- FeCo₄Pt₅ (#47), V(Pt) (q = 0) defect (site 2 of 3), calculated in a cell of 40 atoms: DFT-r2SCAN DOS within ~0.4 eV of E_F 0.744 states/eV per atom, DOS spin polarization near E_F -58.51 %, total spin magnetic moment of the cell 53.3 μB, largest on-site spin moment 3.340 μB
- Pt7ZnSi2 (I4/mmm), Ni substituting for Pt (11-fold site), 1 in 21: DFT-r2SCAN DOS within ~0.4 eV of E_F 0.408 states/eV per atom
- MgNi4Al8 (C2/m), neutral Ni-on-Al antisite (10-fold site), 26-atom cell: DFT (LDA) DOS within ~0.4 eV of E_F 0.378 states/eV per atom
- Sr₃PtIn₃Sn₂ (#189): DFT-HSE06 DOS within ~0.4 eV of E_F 0.352 states/eV per atom
- CuCoNiS₄ (#74), Co(Ni) (q = 0) defect, calculated in a cell of 28 atoms: DFT-r2SCAN DOS within ~0.4 eV of E_F 0.361 states/eV per atom
- Pd2Au7 (P-31m), In substituting for Au (next to 6 Au and 6 Pd), 1 in 21: LDA (VWN) (remark: doubtful) DOS within ~0.4 eV of E_F 0.354 states/eV per atom
- corundum-type vanadium sesquioxide (#167), Mg(V) defect, 1/16 substitution: DFT-PBEsol (remark: doubtful: the cell isn't fully relaxed) DOS within ~0.4 eV of E_F 0.544 states/eV per atom, DOS spin polarization near E_F 30.52 %, total spin magnetic moment of the cell 15.95 μB, largest on-site spin moment 0.971 μB
- Mg₅In (#12): DFT (LDA) (remark: doubtful) DOS within ~0.4 eV of E_F 0.399 states/eV per atom
- FeAl₂ (#227), Ga(Al) defect (14-fold site), 1/16 substitution: BLYP DOS within ~0.4 eV of E_F 0.632 states/eV per atom, total spin magnetic moment of the cell 0.001 μB, largest on-site spin moment 0.009 μB
- MnFe₈Pt₂Pd (#6): WC (remark: not the ground state) DOS within ~0.4 eV of E_F 1.079 states/eV per atom, DOS spin polarization near E_F -42.54 %, largest on-site spin moment 3.234 μB
- Zr₅GaSn₃ (#193): HSEsol DOS within ~0.4 eV of E_F 0.489 states/eV per atom
- IrNi₃Se₈, V(Ni) (q = 0) defect in a sheet, calculated in a cell of 36 atoms: DFT-HSE06 DOS within ~0.4 eV of E_F 0.224 states/eV per atom
- Mn5Si3 (P63/mcm): DFT-HSE06 DOS within ~0.4 eV of E_F 0.325 states/eV per atom
- Zr₅Ge₂Sb (#69), Zrᵢ (q = 0) defect, calculated in a cell of 32 atoms: HSE12 DOS within ~0.4 eV of E_F 0.503 states/eV per atom
- ZrMo₂SiC₄ (#156), Ta(Zr) defect, 1/4 substitution: MS-B86bl DOS within ~0.4 eV of E_F 0.322 states/eV per atom
- Ta2Pt9Al (P4/mmm), Ti substituting for Ta, 1 in 4: DFT-HSE06 DOS within ~0.4 eV of E_F 0.366 states/eV per atom
- LaNiSiN (#129), V(Ni) (q = 0) defect, calculated in a cell of 32 atoms: DFT-r2SCAN DOS within ~0.4 eV of E_F 0.407 states/eV per atom
- Cu₂Al₅ (#166): DFT-PBEsol DOS within ~0.4 eV of E_F 0.350 states/eV per atom
- Ti₆O (#163): DFT-r2SCAN DOS within ~0.4 eV of E_F 0.743 states/eV per atom
- RbAmCO5 (P63/mmc), W substituting for Am, 1 in 6: rMS-RPBEl (remark: doubtful) DOS within ~0.4 eV of E_F 0.377 states/eV per atom, DOS spin polarization near E_F 99.96 %
- Sc8GeAs5 (I-4), neutral Sc vacancy (site 2 of 2), 28-atom cell: DFT-PBEsol DOS within ~0.4 eV of E_F 0.739 states/eV per atom
- La₂Au (#62): DFT-r2SCAN DOS within ~0.4 eV of E_F 0.900 states/eV per atom
- Mg4NiCu2 (R-3m): rev-vdW-DF2 DOS within ~0.4 eV of E_F 0.382 states/eV per atom
- BaPdCuSb2 (P4/nmm): DFT-PBEsol DOS within ~0.4 eV of E_F 0.390 states/eV per atom
- MgRhGa (#157), Sn(Mg) defect, 1/9 substitution: SCAN DOS within ~0.4 eV of E_F 0.364 states/eV per atom
- HfRuGa₅ (#123): DFT-HSE06 DOS within ~0.4 eV of E_F 0.284 states/eV per atom
- TaNb₂N₃ (#44), V(N) (q = 0) defect (site 2 of 4), calculated in a cell of 24 atoms: DFT-HSE06 DOS within ~0.4 eV of E_F 0.210 states/eV per atom
- A15 Nb₃Ir, Ga(Ir) defect, doped with 25% gallium: rev-vdW-DF2 DOS within ~0.4 eV of E_F 0.890 states/eV per atom
- La4Pt (I4/m), neutral C interstitial, 25-atom cell: r2SCAN+D3(BJ)-ATM DOS within ~0.4 eV of E_F 1.144 states/eV per atom
- Sr₅Ga₂Sb (#69), V(Sr) (q = 0) defect (14-fold site), calculated in a cell of 32 atoms: DFT-r2SCAN DOS within ~0.4 eV of E_F 0.791 states/eV per atom
- VPtSe₃Te, free-standing 2D crystal: PBEsol+SOC DOS within ~0.4 eV of E_F 0.407 states/eV per atom, largest on-site spin moment 1.100 μB, largest magnitude of the atomic orbital moment μ_L 0.006 μB
- TaNb₂MoCo₈ (#115), Zr(Nb) defect, 1/4 substitution: DFT-PBEsol DOS within ~0.4 eV of E_F 1.522 states/eV per atom